Computed values

r2SCANh run on MgNSSc in P4/mmm finished: calculated smallest direct gap = 1.791 eV
LC-ωPBE run on rhombohedral LiNbO₃ in R3c, +1% biaxial strain in the (0001) plane finished: calculated smallest direct gap = 10.55 eV; vs experiment: unstrained LiNbO3 (R3c): smallest direct gap = 3.9 eV (single crystal, 298 K, direct transition)
HSE06 run on ordered Mg₀.₂Cd₀.₈S₀.₂Se₀.₈ in R3m finished: calculated smallest direct gap = 1.775 eV, hole mass (harmonic mean over directions) = 0.368 m_e
PBE0 run on W2SO5 in P4mm finished: calculated smallest direct gap = 2.573 eV
mBJ run on AlN₃ScY in P3m1, +0.8% uniaxial strain along [1-100] finished: calculated smallest direct gap = 2.363 eV
r2SCAN run on AgCuHfSe₃ in Cmcm, on the lattice of InCuHfSe3 finished: calculated smallest direct gap = 0.433 eV
HSE06 run on Br₃PSr₃ in Pm3̄m finished: calculated smallest direct gap = 2.320 eV, hole mass (harmonic mean over directions) = 0.439 m_e, shear modulus (Hill average) = 21.05 GPa, Young's modulus (Hill average) = 52.06 GPa, elastic constant C11 = 78.62 GPa, elastic constant C12 = 10.10 GPa
evGW0@r2SCAN run on IrSiTa in F4̄3m, -2.25% biaxial strain in the (001) plane, other dimensions held finished: calculated smallest direct gap = 1.968 eV